Computed values

Within r²SCAN+rVV10, a surface Co atom (bonded to 9 Co, and to C of the adsorbate; level with the adsorbate-free surface's top heavy atom; one of 5 alike) beside reacted Pt(MeCp)Me3 (split into C7H10Pt (on Co) and 2 × CH3 (on Co)) on bare Co(0001) (coverage 1.19 per nm²) (remark: other products may be lower) is found to have a shortest bond length Co-Co of 2.37 Å, a longest bond length Co-Co of 2.53 Å and a bond length Co-C (to the adsorbate) of 2.16 Å.